Simulation summary

When KRbMn2F6 in Fm-3m is calculated with PBE (remark: not the ground state; doubtful), the hole effective mass (harmonic mean over directions) is 1.179 m0, the polycrystalline shear modulus in the Voigt-Reuss-Hill approximation is 27.24 GPa, the E_Hill is 70.88 GPa, the Poisson's ratio from the Hill-averaged bulk and shear moduli is 0.301, the longitudinal sound velocity v_l (polycrystalline) is 5.085 km/s and the v_t (polycrystal) is 2.712 km/s.
When Li2GeWO6 in R-3 is calculated with revPBE, the hole effective mass (harmonic mean over directions) is 2.268 m0.
When Y2LuScO6 in R3 is calculated with r²SCAN (remark: doubtful), the hole effective mass (harmonic mean over directions) is 2.748 m0.
When MgZnSe2 in P63mc is calculated with LDA, the hole effective mass (harmonic mean over directions) is 0.306 m0.
When LiNiO6I in P312 is calculated with PBE (remark: doubtful), the hole effective mass (harmonic mean over directions) is 3.120 m0.
When CsRbAu2Se2 in Amm2 is calculated with PBE, the hole effective mass (harmonic mean over directions) is 0.861 m0.
When a 2D slab of Sb4SeTe5 in Cm (layer number N = 1) is calculated with PBE+D3(BJ) (remark: doubtful), the hole effective mass (harmonic mean over directions) is 0.232 m0.
When GeSb2Se2Te2 in R3m is calculated with rev-vdW-DF2 (remark: doubtful: the gap is so narrow that the bands may be inverted), the hole effective mass (harmonic mean over directions) is 0.155 m0.